According to derived from the RPA on the volume (on r²SCAN's orbitals), tetragonal VFe$_4$Co [P4/mmm, #123] has a RPA mass density of 7.70 g/cm^3. At the derived from the RPA on the volume (on r²SCAN's orbitals) level, trigonal SiB$_2$O$_5$ [P3$_1$21, #152] shows a RPA mass density of 2.43 g/cm^3.